Computed values

Task: estimate the r2SCAN+rVV10 result for IrTlCl6 [C2, monoclinic].
Answer: hole density of states mass 4.6 m_e, effective density of valence states at 300 K 2.5e+20 per cm³ and distance to the next valence band 0.17 eV

Task: estimate the r2SCAN+rVV10 result for K3Sn5Cl3F10 [Cmcm].
Answer: hole density of states mass 5.6 m_e, effective density of valence states at 300 K 3.4e+20 per cm³ and distance to the next valence band 0.00 eV

Q: What does r2SCAN+rVV10 give for Nb6LiCl19 [Pmma, orthorhombic]?
A: The hole density of states mass is 4.6 m_e, the effective density of valence states at 300 K is 2.5e+20 per cm³ and the distance to the next valence band is 0.00 eV.

Q: What does r2SCAN+rVV10 give for C10H10AgClN4O4S [P2_12_12, orthorhombic]?
A: The hole density of states mass is 15 m_e, the effective density of valence states at 300 K is 1.4e+21 per cm³ and the distance to the next valence band is 0.00 eV.

Task: estimate the r2SCAN+rVV10 result for CaCdCl4 [P2/m].
Answer: hole density of states mass 7.9 m_e, effective density of valence states at 300 K 5.6e+20 per cm³ and distance to the next valence band 0.00 eV

Task: estimate the r2SCAN+U+rVV10 result for PdMnBr6 [C2/m, monoclinic].
Answer: hole density of states mass 6.3 m_e, effective density of valence states at 300 K 4e+20 per cm³ and distance to the next valence band of its spin 0.02 eV

Task: estimate the r2SCAN+rVV10 result for RhS2O6F2 [P-1].
Answer: hole density of states mass 7.8 m_e, effective density of valence states at 300 K 5.4e+20 per cm³ and distance to the next valence band of its spin 0.17 eV

Task: estimate the r2SCAN+rVV10 result for PtTe2F [C2/m].
Answer: hole density of states mass 1.3 m_e, effective density of valence states at 300 K 3.5e+19 per cm³ and distance to the next valence band 0.16 eV

Task: estimate the r2SCAN+rVV10 result for InOF [Pmmn, orthorhombic].
Answer: hole density of states mass 12 m_e, effective density of valence states at 300 K 9.9e+20 per cm³ and distance to the next valence band 0.00 eV

Q: What does r2SCAN+U+rVV10 give for HgTiCl3 [P-1]?
A: The hole density of states mass is 1.2 m_e, the effective density of valence states at 300 K is 3.5e+19 per cm³ and the distance to the next valence band of its spin is 1.16 eV.

Task: estimate the r2SCAN+rVV10 result for BaSbSe2F [P-1, triclinic].
Answer: hole density of states mass 5.4 m_e, effective density of valence states at 300 K 3.2e+20 per cm³ and distance to the next valence band 0.02 eV

Task: estimate the r2SCAN+rVV10 result for C5H3ClCuN2O2 [Pbcm, orthorhombic].
Answer: hole density of states mass 4.7 m_e, effective density of valence states at 300 K 2.5e+20 per cm³ and distance to the next valence band of its spin 0.32 eV